Computed values

[GGA-PBEsol] tetragonal In5GaS8 (I-4): bulk modulus = 39 GPa
[PET-OMat-S (machine-learned potential)] tetragonal Cr5FeIr2N2 (I4/mmm): bulk modulus = 197 GPa
[GGA-PBEsol] cubic Li2CuP (F-43m): bulk modulus = 79 GPa
[r²SCAN] monoclinic Al3PAsSb (Cm): bulk modulus = 72 GPa
[PET-OMat-S (machine-learned potential)] tetragonal ScTiSi (P4/nmm): bulk modulus = 97 GPa
[SevenNet-0 (machine-learned potential)] tetragonal SrAg2P2 (I4/mmm) (remark: doubtful: the cell is unstable against strain in DFT): bulk modulus = 65 GPa
[GGA-PBEsol] tetragonal CsKRb2Mg4Sb4 (I4mm): bulk modulus = 21 GPa
[GGA-PBEsol] monoclinic Sr2ThCu2S5 (C2/m): bulk modulus = 54 GPa